- L12 Ir3Zr [Pm-3m]: r2SCAN density 17.93 g/cm³, signed distance to the hull of all other phases (positive above) -130 meV per atom, E_coh per atom 7.54 eV per atom, density of states at the Fermi energy 0.63 per eV per atom
- AlZr3GeSiSe3 [P-4m2]: r2SCAN density 6.16 g/cm³, signed distance to the hull of all other phases (positive above) 7 meV per atom, E_coh per atom 5.25 eV per atom, density of states at the Fermi energy 0.17 per eV per atom
- BiRhSb [P2_1/c]: r2SCAN E_form -0.37 eV per atom
- (310)-oriented Al2Fe2Ge surface [C2/m]: r2SCAN surface energy per unit area 1.45 J m⁻²